Calculated properties

V₃HfO₉ (P2₁/c) | r²SCANh (remark: the magnetic order is undecided) | largest local moment 0.66 μB | saturation magnetization 0.00 T | energy of the lowest non-ferromagnetic order relative to the ferromagnetic state -1 meV per magnetic atom